First-principles data

1. α-cristobalite SiO2(101) with 4.9 single silanols per nm², etch step (*O)3SiCl + Cl2(g) → (*O)2SiCl2 + *OCl (Cl2 breaking the Si-O back bond), 1.63 nm² cell: RPBE//r2SCAN+rVV10 (remark: r2SCAN+rVV10 missed its lab check on barriers; a lower path may exist) activation energy Ea with respect to the adsorbed reactant state 3.07 eV, transition state energy ETS referenced to the free reactants 3.17 eV, reverse barrier 0.27 eV, overall activation energy (maximum energy increase from any state to any subsequent state) 3.17 eV
2. unpassivated Si(111)-2×2 surface with silicon adatoms, reaction Si2H6(g) → Si2H5* + H* (dissociative adsorption; Si2H5 goes to the Si rest atom and H to the Si adatom) at an adatom and the nearest rest atom (bare Si and bare Si), 1.54 nm² surface cell: r2SCAN+rVV10 (remark: this method missed its lab check on barriers; a lower path may exist) energy barrier measured from the adsorbed state 0.63 eV, relative energy of the transition state (zero = separated reactants) 0.27 eV, reverse barrier 2.35 eV, overall activation energy, largest rise from any state to a later one 0.63 eV